DFT results

1. B2H6 adsorbed on Ru(0001), with a full layer of H in fcc hollows, coverage 0.99 per nm², intact: r²SCAN+rVV10 deformation energy of the surface 0.00 eV, deformation energy of the adsorbate 0.00 eV, interaction energy of the deformed adsorbate and surface -0.25 eV, nonlocal dispersion term of the adsorption energy -0.19 eV